We ran r2SCAN+SOC on mobile holes (h⁺) in Ga4CdSb4Se (space group R3m) (remark: The undoped crystal's own electrons and holes change the coefficient by 10 μV/K or more up to 10¹⁸ per cm³ at 600 K and up to 10¹⁹ at 900 K, and the second set's often at heavier doping and lower temperature too. Those values, of which some even have their sign reversed, hang on the gap, and on giving electrons and holes the same relaxation time. r2SCAN usually makes a gap too narrow. HSE06 gives these bands a gap of 0.60 eV) and found that its highest power factor over relaxation time (300 K) is 2.7 ×10¹⁰ W/(m K² s), its highest power factor over relaxation time (600 K) is 8.5 ×10¹⁰ W/(m K² s) and its highest power factor over relaxation time (900 K) is 17 ×10¹⁰ W/(m K² s).